Simulation summary

Ti4Si3Ge (Cmmm) by r2SCAN → density of electronic states g(E) within roughly 0.4 eV on either side of the Fermi level 0.565 states/eV per atom
Ba5Bi3 (P63/mcm) by revPBE+D3(BJ) (remark: doubtful) → density of electronic states g(E) within roughly 0.4 eV on either side of the Fermi level 0.438 states/eV per atom
Fe2CoPt (Amm2), +3% uniaxial strain along [001] by AM05 → density of electronic states g(E) within roughly 0.4 eV on either side of the Fermi level 1.026 states/eV per atom, spin polarization ratio near the Fermi energy -57.75 %, largest atomic spin magnetic moment 2.844 μB
Zr8Mo4CN3 (P-3m1), at p = 16 GPa by r²SCAN+SOC → density of electronic states g(E) within roughly 0.4 eV on either side of the Fermi level 0.810 states/eV per atom
Au6AsPO8 (P23), in the Ag6AsPO8 lattice by LDA (remark: doubtful) → density of electronic states g(E) within roughly 0.4 eV on either side of the Fermi level 0.313 states/eV per atom
Si8Ge7C (F-43m) by PBEsol → density of electronic states g(E) within roughly 0.4 eV on either side of the Fermi level 0.104 states/eV per atom
TaWMo2Si8 (Pmmm), +1.5% biaxial strain in the (100) plane by PBEsol → density of electronic states g(E) within roughly 0.4 eV on either side of the Fermi level 0.217 states/eV per atom, energy difference ΔE with respect to the unstrained lattice 7.828 meV atom⁻¹, mean biaxial stress (tension positive) 6.210 GPa
Pt3NiGe2Si2 (Pm), -1.2% uniaxial strain along [001] by PBEsol → density of electronic states g(E) within roughly 0.4 eV on either side of the Fermi level 0.281 states/eV per atom, energy difference ΔE with respect to the unstrained lattice 0.981 meV atom⁻¹, uniaxial stress (tension positive) -1.849 GPa